Simulation summary

Compound; Symmetry; Case; Theory; Result
CrZrTaC3; Imm2, orthorhombic; -; DFT (PBEsol); lowest optical phonon at the zone centre (negative if imaginary) 135.9 cm⁻¹
Rb2NaMnF6; -; (100) thin film, ca. 12 Å thick, outermost fluorine exchanged for bromine; DFT (PBEsol); net moment 0.42 μB per atom
Zr2In; P63/mmc; -; DFT (r2SCAN); theoretical band gap 0.00 eV
(11-20)-oriented Ta4GaGeC2 surface; P-6m2, hexagonal; film 6.3 angstroms in thickness; DFT (r2SCAN); density of states within about 0.2 eV of the Fermi level 0.461 states/eV per atom